Formula & Space group & System & Theory & Remark & Result \\
\hline
cubic diamond (carbon) & - & F on a lattice site, charge state +2, total spin 1/2, approximate point group C3v & r2SCAN on HSE06 geometries & - & net spin on all the C atoms 0.93 electrons; net spin on all the F atoms 0.07 electrons \\
4H-carborundum & P6₃mc & Fe on the Si site, 4H crystal, hexagonal (h) silicon lattice site, Q = -1, electron spin 5/2, roughly C3v defect geometry & PBEsol on HSE06 geometries & - & net spin on all the C atoms 1.04 electrons; net spin on all the Fe atoms 3.54 electrons; net spin on all the Si atoms 0.42 electrons \\
α-quartz SiO2 & P3221 & C on O's site next to P on Si's site, charge +1, spin 1, about C1 symmetry & r2SCAN on HSE06 geometries & - & net spin on all the C atoms 1.67 electrons; net spin on all the O atoms 0.27 electrons; net spin on all the P atoms 0.05 electrons; net spin on all the Si atoms 0.01 electrons \\
sinoite (disilicon dinitride oxide) & - & C on the N site adjacent to a N monovacancy, spin-1/2 center with charge -1 and roughly C1 symmetry & DD-PBE0 on HSE06 geometries & - & net spin on all the C atoms 0.00 electrons; net spin on all the N atoms 0.19 electrons; net spin on all the O atoms 0.07 electrons; net spin on all the Si atoms 0.74 electrons \\
diamond cubic elemental silicon & - & C on a lattice site adjacent to N on a lattice site, charge state 0, total spin 1/2, approximate point group C3v & DD-PBE0 on HSE06 geometries & sensitive to the k-mesh & net spin on all the C atoms 0.41 electrons; net spin on all the N atoms 0.01 electrons; net spin on all the Si atoms 0.59 electrons \\
β-trisilicon tetranitride & - & C on the N site adjacent to a N monovacancy, q = -1, S = 1/2, at the N site with 3 Si neighbors (avg. 1.73 Å) and the N site with 3 Si neighbors (avg. 1.74 Å), approximately Cs symmetry & r2SCAN on HSE06 geometries & - & net spin on all the C atoms 0.01 electrons; net spin on all the N atoms 0.29 electrons; net spin on all the Si atoms 0.70 electrons \\
monoclinic zirconium oxide & P2₁/c & interstitial C atom, spin-1/2 center with charge +1 and roughly C1 symmetry & DFT-HSE06 & this charge is never the stable one & net spin on all the C atoms 0.57 electrons; net spin on all the O atoms 0.29 electrons; net spin on all the Zr atoms 0.14 electrons \\
monoclinic hafnium dioxide & P2₁/c & C on the O site, charge state +3, total spin 1/2, O site with CN = 3 (avg. O–Hf 2.08 Å), point group ≈ C1 & DFT-HSE06 & - & net spin on all the C atoms 0.55 electrons; net spin on all the Hf atoms 0.16 electrons; net spin on all the O atoms 0.29 electrons \\
zinc-blende SiGe & - & interstitial C atom, chemically ordered alloy, defect charge -1, total spin 1/2, approximate point group Cs & PBEsol on HSE06 geometries & - & net spin on all the C atoms 0.01 electrons; net spin on all the Ge atoms 0.62 electrons; net spin on all the Si atoms 0.36 electrons \\
beta-gallia & - & C on the O site, charge state +3, total spin 1/2, O site with CN = 3 (avg. O–Ga 1.91 Å), point group ≈ C1 & DD-PBE0 on HSE06 geometries & this charge is never the stable one & net spin on all the C atoms 0.65 electrons; net spin on all the Ga atoms 0.09 electrons; net spin on all the O atoms 0.26 electrons \\
zincite (zinc monoxide) & - & C on the O site, charge state +1, total spin 3/2, approximate point group C3v & DD-PBE0 on HSE06 geometries & this charge is never the stable one & net spin on all the C atoms 2.00 electrons; net spin on all the O atoms 0.56 electrons; net spin on all the Zn atoms 0.45 electrons \\